Calculated properties

| Compound | Space group | System | Method | Remark | Result |
|---|---|---|---|---|---|
| TiMo₃Fe₈ intermetallic | P3m1 | -1.5% strain along [0001], no Poisson relaxation | EAM (force field) | - | energy difference ΔE with respect to the unstrained lattice 3.002 meV/atom; axial stress under uniaxial loading (tensile positive) -4.896 GPa |
| strontium calcium hafnium oxide (SrCaHf₂O₆) | I4̄2m | (001) plane strained biaxially by -3.6% | DFT (LDA) | - | energy difference ΔE with respect to the unstrained lattice 37.17 meV/atom; mean in-plane stress σ∥ (positive = tensile) -13.73 GPa |
| hcp Ti | - | (0001) plane strained biaxially by +0.8% | MEAM (force field) | - | energy difference ΔE with respect to the unstrained lattice 1.301 meV/atom; mean in-plane stress σ∥ (positive = tensile) 1.457 GPa |
| wurtzite ZnO | P6₃mc | [0001], [112̄0] shear strain component = +5.4% | DFT-r2SCAN | doubtful: it includes the strain energy of another functional's geometry | energy difference ΔE with respect to the unstrained lattice 4.429 meV/atom |
| Ge₄SSe₂Te | Pm | under uniaxial strain of +4.5% in the [001] direction | rev-vdW-DF2 | - | energy difference ΔE with respect to the unstrained lattice 4.747 meV/atom; axial stress under uniaxial loading (tensile positive) 1.312 GPa |
| Pt3Pd | Cmmm | +1% uniaxial strain along [100] | CHGNet 0.3.0 (machine-learned potential) | - | energy difference ΔE with respect to the unstrained lattice 0.375 meV/atom; axial stress under uniaxial loading (tensile positive) 0.700 GPa |
| lanthanum yttrium gallium oxide (LaYGa₂O₆) | R32 | under uniaxial strain of +2% in the [0001] direction | PET-OMat-S (machine-learned potential) | - | energy difference ΔE with respect to the unstrained lattice 3.210 meV/atom; axial stress under uniaxial loading (tensile positive) 4.323 GPa |
| Pt₂NiCu₉ intermetallic | P4/mmm | (110) plane strained biaxially by -3% | EAM (force field) | - | energy difference ΔE with respect to the unstrained lattice 19.41 meV/atom; mean in-plane stress σ∥ (positive = tensile) -9.086 GPa |
| LaH₂F | P6/mmm | +2% strain along [112̄0], no Poisson relaxation | PET-OMAD-S (machine-learned potential) | - | energy difference ΔE with respect to the unstrained lattice 1.750 meV/atom; axial stress under uniaxial loading (tensile positive) 1.678 GPa |
| indium gallium scandium nitride (InGa₂ScN₄) | P4̄2m | under uniaxial strain of +2% in the [100] direction | MACE-MPA-0 (machine-learned potential) | - | energy difference ΔE with respect to the unstrained lattice 1.501 meV/atom; axial stress under uniaxial loading (tensile positive) 1.850 GPa |
| ordered Si₀.₅Ge₀.₅ | P6̄m2 | (101̄0) plane strained biaxially by -0.5% | GFN1-xTB (tight binding) | - | energy difference ΔE with respect to the unstrained lattice 0.542 meV/atom; mean in-plane stress σ∥ (positive = tensile) -0.757 GPa |
| ZnHgSTe | Pmm2 | [100], [001] shear strain component = +3% | DFT-PBEsol | - | energy difference ΔE with respect to the unstrained lattice 1.973 meV/atom; σ_shear 0.806 GPa |
| Mg₄GeSiO₈ | P3m1 | +1.6% strain along [0001], no Poisson relaxation | rigid-ion Morse (force field) | - | energy difference ΔE with respect to the unstrained lattice 2.708 meV/atom; axial stress under uniaxial loading (tensile positive) 4.840 GPa |
| cubic CoGe | - | [001], [110] shear strain component = +5.4% | DFT-PBEsol | - | energy difference ΔE with respect to the unstrained lattice 10.45 meV/atom; σ_shear 5.152 GPa |
| TiSnS3Te | P3m1 | -0.5% biaxial strain in the (0001) plane | DFT (LDA) | - | energy difference ΔE with respect to the unstrained lattice 0.607 meV/atom; mean in-plane stress σ∥ (positive = tensile) -0.767 GPa |
| ordered Sn₀.₂₅Si₀.₇₅ | P4̄m2 | under uniaxial strain of +1.5% in the [110] direction | PET-OMat-S (machine-learned potential) | - | energy difference ΔE with respect to the unstrained lattice 1.442 meV/atom; axial stress under uniaxial loading (tensile positive) 1.303 GPa |
| GeS2 | - | sheet, +0.8% biaxial strain in its plane | DFT-PBE | - | energy difference ΔE with respect to the unstrained lattice 0.749 meV/atom; avg. in-plane σ2D (tension > 0) 0.556 N/m |
| Fe₃Ag₃Ga₂ intermetallic | Pmmm | [010], [001] shear strain component = +3.38% | PET-OMat-S (machine-learned potential) | - | energy difference ΔE with respect to the unstrained lattice 2.798 meV/atom; σ_shear 1.762 GPa |
| zinc-blende ZnTe | - | under uniaxial strain of +1.5% in the [110] direction | DFT-PBE | - | energy difference ΔE with respect to the unstrained lattice 1.112 meV/atom; axial stress under uniaxial loading (tensile positive) 0.866 GPa |
| In5P4As | Imm2 | -3% uniaxial strain along [010] | DFT-PBE | - | energy difference ΔE with respect to the unstrained lattice 6.477 meV/atom; axial stress under uniaxial loading (tensile positive) -2.561 GPa |
| In6Sn | C2/m | -0.75% biaxial strain in the (001) plane | DFT-PBEsol | doubtful | energy difference ΔE with respect to the unstrained lattice 0.870 meV/atom |
| FeCoPdNi | Pmmm | -1% uniaxial strain along [100] | MACE-MPA-0 (machine-learned potential) | - | energy difference ΔE with respect to the unstrained lattice 0.579 meV/atom; axial stress under uniaxial loading (tensile positive) -1.458 GPa |
| MgZn3O4 | P3m1 | +2.4% biaxial strain in the (11-20) plane, other dimensions held | optB88-vdW | - | energy difference ΔE with respect to the unstrained lattice 11.93 meV/atom; mean in-plane stress σ∥ (positive = tensile) 6.079 GPa |
| HfVSi4 | Amm2 | +4.5% shear strain between [100] and [010] | PET-OMat-S (machine-learned potential) | - | energy difference ΔE with respect to the unstrained lattice 10.01 meV/atom; σ_shear 4.794 GPa |
| Sb₂OS₂ | - | two-dimensional (2D) nanosheet, uniaxially strained in-plane by +4.8%, normal to a shortest lattice vector | DFT-r2SCAN | - | energy difference ΔE with respect to the unstrained lattice 6.083 meV/atom; 2D uniaxial stress σ (positive in tension) 0.956 N/m |
| ordered Ga₀.₅Al₀.₅N | P4/mmm | (001) plane strained biaxially by +0.8% | WC | - | energy difference ΔE with respect to the unstrained lattice 1.262 meV/atom |
| cubic Laves phase LaNi₂ | - | (110) plane strained biaxially by -0.5% | PET-OMat-S (machine-learned potential) | - | energy difference ΔE with respect to the unstrained lattice 0.302 meV/atom; mean in-plane stress σ∥ (positive = tensile) -0.595 GPa |
| MgGeN₂ | P2₁/c | (010) plane strained biaxially by -1% | PET-OMAD-S (machine-learned potential) | - | energy difference ΔE with respect to the unstrained lattice 1.495 meV/atom; mean in-plane stress σ∥ (positive = tensile) -1.839 GPa |
| sodium copper oxide (NaCuO) | I4/mmm | (001) plane strained biaxially by -2.4% | RPBE | - | energy difference ΔE with respect to the unstrained lattice 6.473 meV/atom; mean in-plane stress σ∥ (positive = tensile) -2.765 GPa |
| HfGeO₄ | Cmmm | (001) plane strained biaxially by -1.5% | SevenNet-l3i5 (machine-learned potential) | - | energy difference ΔE with respect to the unstrained lattice 5.877 meV/atom; mean in-plane stress σ∥ (positive = tensile) -5.700 GPa |
| zinc-blende ZnS | F-43m | +0.75% uniaxial strain along [111] | MACE-MPA-0 (machine-learned potential) | - | energy difference ΔE with respect to the unstrained lattice 0.408 meV/atom; axial stress under uniaxial loading (tensile positive) 0.857 GPa |
| 14H-SiC | P3m1 | -0.8% biaxial strain in the (0001) plane | GFN1-xTB (tight binding) | - | energy difference ΔE with respect to the unstrained lattice 2.251 meV/atom; mean in-plane stress σ∥ (positive = tensile) -4.046 GPa |